[HSE06] Si self-diffusion along the Σ5 (210)[001] symmetric tilt grain boundary in diamond-cubic Si, with charge 0 (remark: not checked against measurements; a lower path may exist): migration activation energy of Si monovacancies along [001] = 1.96 eV, migration activation energy of Si monovacancies along [1-20] = 2.20 eV, Em(Si_i) along [001], self-interstitial = 0.78 eV, Em(Si_i) along [1-20], self-interstitial = 0.79 eV